Computed values

reaction 5 Zn(C2H5)2(g) + MoF5(g) → Mo(s) + 5 Zn(C2H5)F(g) + 5 C2H4(g) + 5/2 H2(g)
functional: CCSD(T) with measured sublimation enthalpies
reaction enthalpy at 298 K: 0.54 eV

the reaction Ru(C6H6)(tmm)(g) + 8 H2O(g) → Ru(s) + C6H6(g) + 4 CO2(g) + 11 H2(g), tmm: trimethylenemethane
functional: ωB97M(2) with measured sublimation enthalpies
remark: the same calculation in ωB97M-V missed its lab check
reaction enthalpy at 298 K: 1.95 eV

reaction IrCp(CO)2(g) + 5 HCOOH(g) → Ir(s) + 12 CO(g) + 15/2 H2(g)
functional: ωB97M(2) with measured sublimation enthalpies
remark: the same calculation in ωB97M-V missed its lab check
reaction enthalpy at 298 K: 8.45 eV

reaction Rh(EtCp)(chd)(g) + 2 HCHO(g) → Rh(s) + C6H6(g) + 7/2 C2H2(g) + 2 CO(g) + 4 H2(g), chd: 1,3-cyclohexadiene
functional: CCSD(T) with measured sublimation enthalpies
reaction enthalpy at 298 K: 7.36 eV